According to SevenNet-0 (machine-learned potential), Zr3TaSb2As2 in P-6m2 has an elastic stiffness coefficient c44 of 55.61 GPa, a Poisson's ratio (Hill) of 0.399, a polycrystalline longitudinal sound velocity of 3.974 km/s, a transverse wave speed cT in a polycrystalline solid of 1.631 km/s and a ΘD (elastic) of 196.8 K. According to MACE-MPA-0 (machine-learned potential), rhombohedral MoNi₃ in R3̄m, #166 (keeping the MoPd₃ lattice) has an elastic stiffness coefficient c44 of 21.32 GPa, a Poisson's ratio (Hill) of 0.184, a polycrystalline longitudinal sound velocity of 2.683 km/s, a transverse wave speed cT in a polycrystalline solid of 1.670 km/s and a ΘD (elastic) of 220.5 K. At the PET-OMat-S+D3(BJ) (machine-learned potential) level, hexagonal HI₂Lu in P6₃/mmc, #194 shows an elastic stiffness coefficient c44 of 6.87 GPa and a Poisson's ratio (Hill) of 0.282. According to DFT-PBEsol, Li3Sn in Fm-3m has an elastic stiffness coefficient c44 of 38.37 GPa, a Poisson's ratio (Hill) of 0.220, a polycrystalline longitudinal sound velocity of 4.183 km/s, a transverse wave speed cT in a polycrystalline solid of 2.508 km/s and a ΘD (elastic) of 320.0 K. At the PET-OMAD-S (machine-learned potential) level, SrCu2S2 in I4/mmm shows an elastic stiffness coefficient c44 of 24.62 GPa, a Poisson's ratio (Hill) of 0.310, a polycrystalline longitudinal sound velocity of 4.746 km/s, a transverse wave speed cT in a polycrystalline solid of 2.489 km/s and a ΘD (elastic) of 321.4 K. At the PET-OMat-S (machine-learned potential) level, tetragonal AlCu₂Ta in P4/mmm, #123 shows an elastic stiffness coefficient c44 of 120.0 GPa, a Poisson's ratio (Hill) of 0.314, a polycrystalline longitudinal sound velocity of 4.889 km/s, a transverse wave speed cT in a polycrystalline solid of 2.548 km/s and a ΘD (elastic) of 352.1 K. At the SevenNet-l3i5+D3(BJ) (machine-learned potential) level, ScInAl2O6 in P-3m1 shows an elastic stiffness coefficient c44 of 121.7 GPa, a Poisson's ratio (Hill) of 0.295, a polycrystalline longitudinal sound velocity of 8.147 km/s, a transverse wave speed cT in a polycrystalline solid of 4.389 km/s and a ΘD (elastic) of 661.6 K. At the PET-OMAD-S (machine-learned potential) level, trigonal Ge₂PbS₃ in P3̄m1, #164 shows an elastic stiffness coefficient c44 of 57.93 GPa, a Poisson's ratio (Hill) of 0.267, a polycrystalline longitudinal sound velocity of 4.340 km/s, a transverse wave speed cT in a polycrystalline solid of 2.446 km/s and a ΘD (elastic) of 293.4 K. According to SevenNet-0 (machine-learned potential), SrCaAu2F8 in I422 has an elastic stiffness coefficient c44 of 27.04 GPa, a Poisson's ratio (Hill) of 0.356, a polycrystalline longitudinal sound velocity of 3.924 km/s, a transverse wave speed cT in a polycrystalline solid of 1.856 km/s and a ΘD (elastic) of 248.3 K. At the MACE-MPA-0 (machine-learned potential) level, rhombohedral ordered Ba₀.₅Sr₀.₅Zn in R3m, #160 shows an elastic stiffness coefficient c44 of 7.69 GPa, a Poisson's ratio (Hill) of 0.264, a polycrystalline longitudinal sound velocity of 2.604 km/s, a transverse wave speed cT in a polycrystalline solid of 1.474 km/s and a ΘD (elastic) of 145.9 K. At the SevenNet-l3i5 (machine-learned potential) level, hexagonal Sc₂Te in P6₃mc, #186 shows an elastic stiffness coefficient c44 of 31.91 GPa, a Poisson's ratio (Hill) of 0.286, a polycrystalline longitudinal sound velocity of 4.069 km/s, a transverse wave speed cT in a polycrystalline solid of 2.227 km/s and a ΘD (elastic) of 249.2 K. At the PET-OMat-S (machine-learned potential) level, tetragonal Ag₂AlTi₃ in P4/mmm, #123 shows an elastic stiffness coefficient c44 of 71.91 GPa, a Poisson's ratio (Hill) of 0.317, a polycrystalline longitudinal sound velocity of 5.076 km/s, a transverse wave speed cT in a polycrystalline solid of 2.627 km/s and a ΘD (elastic) of 341.6 K.